Simulation summary

Crystal  Symmetry  Case  Method  Remark  Formation energy E_f [eV]
HfCoSi  Pnma  neutral Co interstitial, 24-atom cell, from the pure elements  DFT-r2SCAN  -  2.6
Ni2Zn3Sn2  P63/mmc  neutral Ni vacancy (8-fold site), 42-atom cell, from the pure elements  DFT (LDA)  doubtful: it includes the strain energy of another functional's geometry  1.3
LaYS2  R-3m  neutral La vacancy, 28-atom cell, from the pure elements  DFT-HSE06  doubtful: it includes the strain energy of another functional's geometry  1.7
monoclinic AgMnO₂  C2/m, no. 12  neutral O vacancy, 36-atom supercell, referenced to the pure elements  r2SCAN+rVV10  not the ground state  3.7
trigonal In₆P₄AsSb  P3m1, no. 156  neutral Sb antisite on the In site (site 5 of 6), 36-atom supercell, referenced to the pure elements  PET-OMat-S (machine-learned potential)  -  1.6
monoclinic aluminum thiophosphate  C2/m, no. 12  neutral S vacancy (1-fold site), 48-atom supercell, referenced to the pure elements  vdW-DF2  doubtful: it includes the strain energy of another functional's geometry  1.4
tetragonal LaZn₂Al₂  I4/mmm, no. 139  neutral La interstitial, 25-atom supercell, referenced to the pure elements  DFT-r2SCAN  doubtful: it includes the strain energy of another functional's geometry  6.5
orthorhombic Mo₃Rh₅  Amm2, no. 38  neutral Rh vacancy (site 3 of 3), Rh-rich limit, 32-atom supercell  DFT-PBEsol  -  3.2
hexagonal Ni₆CuGe  P6̄m2, no. 187  neutral interstitial He, 24-atom supercell, referenced to the pure elements  DFT-PBEsol  -  4.4
Mg6CuGaO8  P4/mmm  neutral Mg vacancy (site 1 of 3), 32-atom cell, from the pure elements  DFT (LDA)  doubtful: it includes the strain energy of another functional's geometry  5.0
hexagonal Zr₁₀In₃Bi₃  P6̄2m, no. 189  neutral Zr vacancy (8-fold site), 32-atom supercell, referenced to the pure elements  DFT-PBEsol  -  1.8
trigonal Ga₉NAs₈  P31m, no. 157  neutral interstitial H, 36-atom supercell, referenced to the pure elements  r2SCAN+D4  -  0.6
trigonal Hf₂TiV₂Se₁₀  P3̄m1, no. 164  neutral vanadium antisite on the Hf site, 45-atom supercell, referenced to the pure elements  r2SCAN+D3(BJ)  doubtful: it includes the strain energy of another functional's geometry  2.4
orthorhombic Sc₂Ru₃In  Cmmm, no. 65  neutral Sc vacancy, 24-atom supercell, referenced to the pure elements  DFT-HSE06  doubtful: it includes the strain energy of another functional's geometry  5.0
GdPd2O4  I41/a  neutral O vacancy, 28-atom cell, from the pure elements  DFT-r2SCAN  -  2.5
tetragonal CaCoNiGe₂  I4̄m2, no. 119  neutral Ge vacancy, 25-atom supercell, referenced to the pure elements  PET-OMat-S (machine-learned potential)  -  2.4
Cd4SnS3Te2  Cm  neutral Te vacancy (next to 3 Cd and 3 Sn), 30-atom cell, from the pure elements  DFT-PBEsol  -  1.3
triclinic TiMo₃Se₅Te₃  P1, no. 1  neutral Mo vacancy (site 1 of 3), 24-atom supercell, referenced to the pure elements  vdW-DF-cx  doubtful: it includes the strain energy of another functional's geometry  4.0
hexagonal Ta₃NiS₆  P6₃22, no. 182  neutral Ta vacancy (site 1 of 2), 40-atom supercell, referenced to the pure elements  SevenNet-0 (machine-learned potential)  -  3.6
rhombohedral Au₄AlP₁₀  R3m, no. 160  neutral Al antisite on the Au site (4-fold site), 30-atom supercell, referenced to the pure elements  LAK  doubtful: it includes the strain energy of another functional's geometry  0.1
monoclinic ordered Sc₀.₇₅In₀.₁₂₅Al₀.₁₂₅N  Cm, no. 8  neutral Sc vacancy (site 4 of 6), 32-atom supercell, referenced to the pure elements  r2SCAN+SOC  doubtful: it includes the strain energy of another functional's geometry  9.8
orthorhombic ordered Mg₀.₅Zn₀.₅O  Pmc2₁, no. 26  neutral Mg vacancy, 32-atom supercell, referenced to the pure elements  DFT-PBEsol  -  8.4
Pd13Ag3  Amm2  neutral Pd vacancy (site 4 of 7), 32-atom cell, Pd-rich  DFT-HSE06  doubtful: it includes the strain energy of another functional's geometry  1.2
trigonal TaNb₂CN₂  P3m1, no. 156  neutral C vacancy (site 1 of 2), 48-atom supercell, referenced to the pure elements  DFT-HSE06  doubtful: it includes the strain energy of another functional's geometry  1.8